Simulation summary

PtPdTe2S2 in Pm, +1.6% biaxial strain in the (001) plane
functional: LDA
density of states N(E) averaged over approximately E_F ± 0.2 eV: 0.371 states/eV per atom

WC-type niobium mononitride in P-6m2, +1% biaxial strain in the (0001) plane
functional: GGA-PBE
density of states N(E) averaged over approximately E_F ± 0.2 eV: 0.121 states/eV per atom
strain energy E_s: 4.654 meV per atom
⟨σ_∥⟩ (tension positive): 6.963 GPa